[DFT-PBEsol] NbRh (P4/mmm, #123), sodium on the niobium site, site fraction 1/16: electronic DOS in a window of about ±0.4 eV centered on the Fermi energy = 0.852 states/eV per atom
[rev-vdW-DF2] LaIrZn (Pnma), neutral Zn vacancy, 24-atom cell: electronic DOS in a window of about ±0.4 eV centered on the Fermi energy = 0.491 states/eV per atom